First-principles data

DFT (PBEsol) gives Fe substituting for Ni in PtNiF4 (Cmmm) (1 in 4) a unit cell dimension a of 6.917 Å, a lattice parameter b of 7.157 Å, a lattice constant c of 3.090 Å, an avg. dopant–NN distance (6 neighbors) of 1.993 Å and a relative change in mean atomic volume of 1.244 %.

PBE+D4 gives Ag₃In (I4/mmm) a DOS near E_F (about ±0.2 eV) of 0.310 states/eV per atom and an average Fermi velocity of 11.59 10⁵ m/s.

DFT (r2SCAN) predicts that a substitutional sulfur impurity at the nitrogen site in In₃NAs₂ (P3m1) (substituted fraction x = 1/4) has a unit cell dimension a of 4.157 Å, a lattice constant c of 10.04 Å, an avg. dopant–NN distance (4 neighbors) of 2.746 Å and a relative change in mean atomic volume of 4.825 %.

PET-MAD-S 1.6 (machine-learned potential) gives a neutral Al-on-Ru antisite in NbRu2Al (Fm-3m) (32-atom cell, from the pure elements) a defect formation enthalpy ΔH_f of 1.31 eV.

rev-vdW-DF2 gives Bi4Sb4S6TeSe5 (Pm) a volume per atom of 27.1 Å^3/atom.

PET-OMat-S (machine-learned potential) predicts that a neutral H interstitial in CdO (Fm-3m) (32-atom cell, Cd-rich) has a defect formation enthalpy ΔH_f of 0.45 eV.

DFT (PBEsol) gives a substitutional phosphorus impurity at the carbon site in Si₂CGe (Pmn2₁) (doped with 25% phosphorus) a DOS near E_F (about ±0.4 eV) of 0.115 states/eV per atom.

rVV10 predicts that Ba2SnPbO6 (I4/m) has a calculated band-gap energy of 0.31 eV.

HSE06@PBE predicts that the (010) surface of GaAl2P2As (Imm2) (7.8 Å film) has an electron affinity (EA) of 3.95 eV.

PBE+D3(BJ) gives a sheet of ZnBi2Se4 (R-3m) (1 layer) a ΔE_f of -0.35 eV per atom.

PBE+D3(BJ) gives a substitutional bromine impurity at the sulfur site (next to 2 Mo and 1 W) in MoW₂NbS₈ (Pmm2) (substituted fraction x = 1/32) a DOS near E_F (about ±0.4 eV) of 0.190 states/eV per atom.

WC gives a neutral Sb interstitial in hexagonal Li3Sb (P63/mmc) (24-atom cell, Sb-rich) (remark: doubtful: it includes the strain energy of another functional's geometry) a defect formation enthalpy ΔH_f of 0.75 eV.